Simulation summary

Task: estimate the DFT-r2SCAN result for an O atom (bonded to 2 In and 1 Zn; 2.91 Å from the defect) at interstitial H (charge +1; as a hydroxyl; nearest metals Zn at 2.4 Å, Zn at 2.4 Å, In at 2.7 Å, In at 2.7 Å and In at 2.7 Å) in amorphous InGaZnO4 of low density (5.24 g/cm³) (remark: not checked against measurements; a learned potential made the glass; without the cell's charged background, about 0.2 eV higher per unit of positive charge; with the core hole its sign may differ).
Answer: initial-state O 1s binding-energy shift (relative to its element's mean in the defect-free film) -0.61 eV and initial-state O 1s binding-energy shift (relative to the same atom without the defect) 0.23 eV